According to rev-vdW-DF2, cyclo[C(CH3)(O)CHCCHCH]_ad + O_ad → cyclo[C(CH3)(O)CHCCCH]_ad + OH_ad on the (100) surface of Rh has a length of the breaking C-H bond in the transition state of 1.38 Å, a forming H-O bond distance at the TS of 1.38 Å, a TS imaginary mode frequency with a frozen slab (absolute value) of 1579 cm^-1, a net Bader charge of the adsorbate at the transition state of -1.43 e and a ZPVE correction to the forward barrier height of -0.11 eV.

At the rev-vdW-DF2 level, the elementary step cyclo[CH2CH2CHCHCH]* → CpH* + H* over Ir(100) shows a length of the breaking C-H bond in the transition state of 1.43 Å, a TS imaginary mode frequency with a frozen slab (absolute value) of 702 cm^-1, a net Bader charge of the adsorbate at the transition state of -0.10 e and a ZPVE correction to the forward barrier height of -0.10 eV.

According to rev-vdW-DF2, CH3CHC* → CH2CHC* + H* on Pt(111) has a length of the breaking C-H bond in the transition state of 1.67 Å, a TS imaginary mode frequency with a frozen slab (absolute value) of 653 cm^-1, a net Bader charge of the adsorbate at the transition state of 0.00 e and a ZPVE correction to the forward barrier height of -0.17 eV.

According to rev-vdW-DF2, C2H4* → CH2CH* + H* on Al/Cu-terminated θ-CuAl2(101) has a length of the breaking C-H bond in the transition state of 1.80 Å, a TS imaginary mode frequency with a frozen slab (absolute value) of 965 cm^-1, a net Bader charge of the adsorbate at the transition state of -1.58 e and a ZPVE correction to the forward barrier height of -0.16 eV.